First-principles data

PET-OMAD-S+D3(BJ) (machine-learned potential) run on CaZn2PBr3 (Pm) (remark: without LO-TO splitting) finished: maximum zone-center phonon frequency (no LO-TO splitting) = 375 cm-1
GGA-PBEsol run on orthorhombic lanthanum copper carbide (LaCuC2) (Cmcm) (remark: without LO-TO splitting) finished: maximum zone-center phonon frequency (no LO-TO splitting) = 1320 cm-1
r²SCAN run on triclinic scandium dioxide (ScO2) (P-1) (remark: without LO-TO splitting) finished: maximum zone-center phonon frequency (no LO-TO splitting) = 1062 cm-1
GGA-PBEsol run on rhombohedral intermetallic CoPt3Al4 (R3), under 6 GPa (remark: without LO-TO splitting) finished: maximum zone-center phonon frequency (no LO-TO splitting) = 392 cm-1
SG4 run on rhombohedral palladium tin selenide (PdSnSe2) (R-3m) (remark: without LO-TO splitting) finished: maximum zone-center phonon frequency (no LO-TO splitting) = 155 cm-1
MACE-MPA-0 (machine-learned potential) run on cubic zinc scandium oxide (Zn2Sc6O) (Fm-3m) (remark: without LO-TO splitting) finished: maximum zone-center phonon frequency (no LO-TO splitting) = 365 cm-1
PET-MAD-S 1.6 (machine-learned potential) run on Ag2SrSnCl6 (R3) (remark: without LO-TO splitting) finished: maximum zone-center phonon frequency (no LO-TO splitting) = 224 cm-1
HSE06 run on BaCu4P2 (Cmmm) (remark: without LO-TO splitting) finished: maximum zone-center phonon frequency (no LO-TO splitting) = 342 cm-1
MACE-MPA-0 (machine-learned potential) run on tetragonal molybdenum chromium nitride (MoCrN) (P4/nmm), at the lattice parameters of NbCrN (remark: without LO-TO splitting) finished: maximum zone-center phonon frequency (no LO-TO splitting) = 509 cm-1
r²SCAN run on orthorhombic ordered Ba0.25Ca0.75S (Cmmm) (remark: without LO-TO splitting) finished: maximum zone-center phonon frequency (no LO-TO splitting) = 278 cm-1
PET-MAD-S 1.6 (machine-learned potential) run on cubic barium gold phosphide (Ba2AuP) (Fm-3m) (remark: without LO-TO splitting) finished: maximum zone-center phonon frequency (no LO-TO splitting) = 142 cm-1
MACE-MPA-0+D3(BJ) (machine-learned potential) run on tetragonal BiYO2I2 (P4mm), ε_biax = +3% in the (001) plane, all other strains zero (remark: without LO-TO splitting) finished: maximum zone-center phonon frequency (no LO-TO splitting) = 451 cm-1